rhombohedral AlGaO6Sc2 in R3, neutral vacant Sc site (site 2 of 2), 40-atom supercell | DFT (PBE) | net spin magnetisation per cell: 3 Bohr magnetons | maximum local spin moment: 0.423 Bohr magnetons
Sc2O2S in P63/mmc, Hf substituting for Sc, 1 in 12 | DFT (PBEsol) (remark: doubtful) | net spin magnetisation per cell: 0.234 Bohr magnetons | maximum local spin moment: 0.031 Bohr magnetons
rhombohedral AlAs2In3P2 in R3m, substitutional Ge impurity at the P site (next to 1 Al and 3 In), doped with 25% germanium | AM05 (remark: doubtful) | net spin magnetisation per cell: 0.185 Bohr magnetons | maximum local spin moment: 0.100 Bohr magnetons
rhombohedral CSc2Se in R3m, neutral vacant Sc site (3-fold site), 28-atom supercell | PW91 (remark: doubtful: the moment doesn't fit the electron count, so bands are partly filled on this k-mesh) | net spin magnetisation per cell: 1.296 Bohr magnetons | maximum local spin moment: 0.262 Bohr magnetons